Calculated properties

According to r2SCAN, Nb4Pd (C2/m) has an unscreened Drude plasma energy of 4.78 eV, a minimum unscreened plasma energy over polarizations of 4.45 eV, a first (lowest) plasmon energy of 12.47 eV, a plasmonic FOM (−Re ε/Im ε) at 633 nm of 0.42, a solar absorptance of an opaque sample of 30 % and a VLT (10 nm film) of 15 %. At the r2SCAN level, Sc5Ag (Cm, monoclinic) shows an electronic DOS at the Fermi energy of 0.70 per eV per atom. At the r2SCAN+rVV10 shifted to the HSE06 gap level, Sb3AsS6 (P21/m, monoclinic) shows a calculated optical absorption onset relative to Eg of 0.17 eV, a direct absorption onset at α = 10 μm⁻¹ of 1.73 eV, a coefficient of direct absorption for 589 nm light of 9.1 per μm and an ideal solar cell efficiency for a 0.5 μm thick absorber with direct absorption only of 23.2 %. At the r2SCAN level, BaScPt2Zn (I-4m2, tetragonal) shows a 3d-projected electron count per Zn site in the occupied bands of 10 and a Zn 3d-band center vs. EF (occupied states) of -7.33 eV. At the r2SCAN level, Pt5Sn2 (P4/mmm) shows a plasma frequency ωp of 2.97 eV, an rms Fermi velocity ⟨v_F²⟩^(1/2) of 5.79 ×10⁵ m/s, a ρ·λ of 34.0 ×10⁻¹⁶ Ω m², a ħω_p,min of 2.85 eV, a largest principal plasma frequency of 3.20 eV and a resistivity × MFP along the best axis of 33.8 ×10⁻¹⁶ Ω m². At the r2SCAN level, CuPtSe3 (C2/m, monoclinic) shows a real part of the relative permittivity at 633 nm of 8.5 and an ε″(633 nm) of 18. At the r2SCAN level, Y2Pd6Sn (P-3m1) shows a calculated band gap of 0.00 eV. According to r2SCAN, EuMgH4 (Cmc21, orthorhombic) has a site-projected magnetic moment of Eu of 6.63 μ_B. At the r2SCAN+rVV10 level, InGaBi (P21/m, monoclinic) shows an In 5s PDOS at EF (states/eV/In atom) of 0.097, an In 5p PDOS at EF (states/eV/In atom) of 0.30, a Ga 4s PDOS at EF (states/eV/Ga atom) of 0.087, a Ga 4p PDOS at EF (states/eV/Ga atom) of 0.31, a Bi 6s PDOS at EF (states/eV/Bi atom) of 0.041 and a Bi 6p PDOS at EF (states/eV/Bi atom) of 0.39. According to r2SCAN, La2MgAu4Al3 (P-4m2, tetragonal) has a C11 of 141 GPa, a C12 of 52.3 GPa, a C13 of 80.5 GPa, a C33 of 126 GPa, a C44 of 34.8 GPa and a C66 of 24.9 GPa. According to r2SCAN+rVV10 shifted to the HSE06 gap, CsNdHgTe3 (Cmcm, orthorhombic) has a refractive index at 589 nm for light polarized along a of 3.30, a refractive index nb at 589 nm of 2.94 and an index of refraction along c at a wavelength of 589 nm of 3.31. According to r2SCAN, C15H13N3O5 (P-1, triclinic) has a r2SCAN Eg w/o SOC of 1.95 eV. According to HSE06, Na2TlInSe4 (I-4, tetragonal) has a calculated band gap of 1.85 eV. At the r2SCAN level, Sc2MnIr3 (P63/mmc, hexagonal) shows a mean atoms-in-molecules (AIM) charge on Sc of 1.63 e, a mean atoms-in-molecules (AIM) charge on Mn of 0.60 e and a mean atoms-in-molecules (AIM) charge on Ir of -1.28 e. At the r2SCAN level, Ba4PuN5 (I4, tetragonal) shows a ΔEf of -0.84 eV/atom. According to r2SCAN, ZnIn14Sn (P4/mmm, tetragonal) has a real part of the relative permittivity at 633 nm of -42 and an ε″(633 nm) of 17.